DFT results

With r2SCAN, we obtain for HfTa3C2N2 [P3m1] a basal-plane ρe-ph at room temperature of 59.23 μΩ cm, a phonon-limited resistivity along the c axis at room temperature of 60.48 μΩ cm, an electron-phonon mass enhancement parameter λ of 0.779 and a 300 K electron mean free path of 2.761 nm.
With r2SCAN, we obtain for yttrium zirconium boride (YZrB4) [P6/mmm] (1/1 SL) a basal-plane ρe-ph at room temperature of 8.407 μΩ cm, an electron-phonon mass enhancement parameter λ of 0.280 and a 300 K electron mean free path of 15.51 nm.